2H-copper(I) gallium oxide (11-20), 4.5 Å film; PBEsol; surface energy 1.1 J/m2
Ca4Bi2O (100) (I4/mmm, no. 139), 11.8 Å film; MACE-MPA-0+D3(BJ) (machine-learned potential); surface energy 1.0 J/m2
MnP-type platinum monogermanide (001), 9.1 Å film; PBEsol; surface energy 1.4 J/m2
Al2NP (11-20) (R-3m, no. 166), 7.8 Å film; PET-OMat-S (machine-learned potential); surface energy 0.8 J/m2
TaAl (10-10) (R-3m, no. 166), 6.7 Å film; PBE; surface energy 1.9 J/m2
nickel monosilicide (001) (Pmmn, no. 59), 9.4 Å film; PBE (remark: doubtful: it includes the strain energy of another functional's geometry); surface energy 1.8 J/m2
Ga2CO (11-20) (P3m1, no. 156), 6.7 Å film; BLYP (remark: doubtful: it includes the strain energy of another functional's geometry); surface energy 1.0 J/m2
L11 NiCu (R-3m), (11-20) surface, 5.0 Å film; PBEsol; surface energy 2.9 J/m2
rock-salt scandium monophosphide (001) (Fm-3m, no. 225), 5.3 Å film; PBEsol; surface energy 0.9 J/m2
RuCuAl4 (100) (I422, no. 97), 5.9 Å film; vdW-DF-C09 (remark: doubtful: it includes the strain energy of another functional's geometry); surface energy 2.1 J/m2
MnP-type PdGe (Pnma), (001) surface, 9.3 Å film; PBEsol; surface energy 1.5 J/m2
In2Al3As5 (Imm2), (100) surface, 4.1 Å film; PET-OMAD-S+D3(BJ) (machine-learned potential); surface energy 0.8 J/m2
Cs2SnBr2I4 (101) (I4/mmm, no. 139), 13.6 Å film; PET-OMat-S (machine-learned potential); surface energy 0.0 J/m2
CdZn2S2Se (100) (Imm2, no. 44), 7.9 Å film; PET-OMAD-S (machine-learned potential); surface energy 0.4 J/m2
Pb2SnSe3 (100) (Immm, no. 71), 6.4 Å film; RPBE (remark: doubtful: it includes the strain energy of another functional's geometry); surface energy 0.4 J/m2
FeB-type YNi (010), 4.1 Å film; PBEsol; surface energy 1.4 J/m2